Computed values

Q: What does r2SCAN+rVV10 give for MgHgCd2Se4 in I-42m?
A: The ρ is 5.70 g/cc, the formation energy with respect to competing phases is 18 meV/atom and the cohesive energy per atom is 2.78 eV per atom.

Task: estimate the r²SCAN result for a (110) slab of cubic LiMg₂Ni in Fm3̄m (spin-paired calculation).
Answer: vacuum work function 3.86 eV

Task: estimate the r2SCAN+rVV10 result for NaAgSiS3 in Cc.
Answer: computed smallest direct band-gap energy E_g,dir 2.94 eV

Task: estimate the learned potential, on a structure that it relaxed and DFT didn't result for the (001) surface of Ni3Pt in P2/m (slab: large).
Answer: MLIP adsorption energy of O (MLIP-relaxed structure, no DFT relaxation) 1.19 eV

Task: estimate the r²SCAN result for hexagonal titanium pyrophosphate in P6₃/m.
Answer: ρ 2.69 g/cc, formation energy with respect to competing phases 17 meV/atom and cohesive energy per atom 5.79 eV per atom
When TiP2O7 (cubic, Pa-3) is measured, the density is 3.106 g/cm³ (x-ray data).

Q: What does HSE06 give for Ba4Pd2HfO8 in I-4m2?
A: The net magnetization is 0.00 μB per atom.

Q: What does r²SCAN give for a (111) slab of cubic RaNbO₃ in Pm3̄m?
A: The vacuum work function is 2.85 eV.

Task: estimate the HSE06 result for monoclinic Li₂MgHfO₄ in P2/c.
Answer: computed E_g 6.55 eV

Task: estimate the r²SCAN result for Fe6SnSb in P-6m2.
Answer: formation energy from the elements 0.07 eV per atom

Task: estimate the HSE06 result for orthorhombic ordered In₀.₅Al₀.₅Cl₂ in Pnna.
Answer: computed smallest direct band-gap energy E_g,dir 5.21 eV and ρ 2.41 g/cc

Task: estimate the r²SCAN result for cubic Ag₃TaTe₄ in P4̄3m.
Answer: ρ 6.30 g/cc, formation energy with respect to competing phases -53 meV/atom and cohesive energy per atom 3.47 eV per atom

Q: What does r²SCAN give for monoclinic Zr₆Sn₂C in P2₁/c?
A: The net magnetization is 0.00 μB per atom.

Q: What does r²SCAN give for tetragonal Al₂SiO₂N₂ in P4₁22?
A: The G-modulus is 174 GPa and the modulus of elasticity is 425 GPa.

Q: What does r²SCAN give for tetragonal Ta₇Nb₂InS₂ in P4/mmm?
A: The formation energy from the elements is -0.36 eV per atom.

Task: estimate the r2SCAN+rVV10 result for orthorhombic La₃NTe in Pnma (remark: the magnetic order is undecided).
Answer: net magnetization 0.14 μB per atom

Task: estimate the r²SCAN result for a (001) slab of tetragonal Ta₂Fe₂Ru₃ in I4/mmm (slab: large).
Answer: r²SCAN adsorption energy of H -0.61 eV